Calculated properties

compound  space group  functional  result
Ba3WN4  Pnma  r²SCAN  nearest-neighbour bond length d(W–N) 1.87 angstrom; nearest-neighbour bond length d(Ba–N) 2.59 angstrom
RuInCu2O6  C2/c, No. 15  r2SCAN+U  Cu 3d orbital occupancy per atom 9.2; occupied Cu 3d band center relative to the valence band maximum -3.78 eV; In 5s orbital occupancy per atom 0.5; occupied In 5s band center relative to the valence band maximum -5.71 eV; In 5p orbital occupancy per atom 0.7; occupied In 5p band center relative to the valence band maximum -4.40 eV